First-principles data

Compound & Space group & System & Theory & Remark & Result \\
\hline
InZnPTe & R3m & - & r²SCAN & - & electron effective mass 0.09 m0 \\
ordered Bi₂S₀.₅Se₀.₅Te₂ & #160 & uniaxially strained by +2% along [112̄0] & r²SCAN+rVV10 & - & ⟨ε$_{⊥}$⟩ -0.690 % \\
TcRb$_{3}$O$_{4}$ & I$\bar{4}$2m & uniaxially strained by -1% along [100] & r²SCAN & doubtful & direction-averaged hole mass m$_{h}$ (harmonic mean) 5.878 m0 \\
In$_{2}$C$_{3}$N$_{6}$ & C2/m & - & MS0 & - & volume per atom 11.7 A^3/atom \\